1. MgAgAs-type SnAuSc: r²SCAN calculated Eg^dir 1.440 eV
2. face-centered cubic Cu (110), thickness t = 7.5 Å: DFT-LDA E_vac − EF 4.9 eV; vs experiment: work function = 4.7 eV (fcc, (110) face)
3. PtSnS2Se2 in No. 6, sheet, 3 monolayers: PET-OMat-S+D3(BJ) (machine-learned potential) cleavage energy 0.5 J m-2
4. As4P3Br3 in Cm, sheet, 1 layer: PBE+D3(BJ) (remark: doubtful) VBM depth below vacuum 5.3 eV
5. In3AlO6 in R3, neutral In vacancy (site 1 of 3), 40-atom cell, from the pure elements: MACE-MPA-0 (machine-learned potential) defect formation enthalpy ΔHf 6.7 eV
6. TiMo2 intermetallic in No. 69, Zr_Ti, 25% Zr substitution: GGA-PBEsol density of states within about 0.4 eV of the Fermi energy 0.943 states/eV per atom
7. CdBrI in No. 156, sheet, 2 monolayers: HSE06@PBE calculated band gap 3.1 eV
8. strontium zirconium titanium oxide Sr2ZrTiO6 in No. 87, N_O (6-fold site), 1-in-24 replacement: GGA-PBEsol unit cell dimension a 5.614 Å, lattice parameter c 8.114 Å, average bond length at the dopant site (2 nearest neighbors) 2.039 Å, relative change in volume per atom 0.528 %
9. bismuth niobium carbide BiNbC2 in No. 160, sheet, 1-layer: optB88-vdW (remark: doubtful) VBM depth below vacuum 6.0 eV
10. Ti3SeS2 (010) in No. 8, thickness t = 6.5 Å: r²SCAN (remark: doubtful: it includes the strain energy of another functional's geometry) E_surf 1.5 J m-2
11. ordered W0.5Mo0.5S2 in No. 164, Mo_W (q = 0), relative to the pure elements, supercell of 48 atoms: MACE-MPA-0+D3(BJ) (machine-learned potential) defect formation enthalpy ΔHf -0.1 eV
12. Ti2CN in R-3m, neutral C vacancy, 28-atom cell: DFT-LDA density of states within about 0.4 eV of the Fermi energy 0.326 states/eV per atom
13. NiAs-type VP (10-10), thickness t = 5.4 Å: PW91 density of states within about 0.2 eV of the Fermi energy 0.962 states/eV per atom
14. ordered In0.8Ga0.2As in No. 160, P_As (site 3 of 5), 1-in-20 replacement: GGA-PBEsol unit cell dimension a 4.243 Å, lattice parameter c 51.98 Å, average bond length at the dopant site (4 nearest neighbors) 2.512 Å, relative change in volume per atom -0.525 %
15. vacancy-ordered double perovskite Cs2SnCl6 in Fm-3m, Cr substituting for Sn, 1 in 4: r2SCAN+rVV10 net spin magnetisation per cell 2 μ_B, maximum atom-resolved spin moment 2.094 μ_B
16. Ge7Si5 in P3m1, Ga substituting for Si (site 4 of 5), 1 in 15: GGA-PBEsol substitutional energy 0.3 eV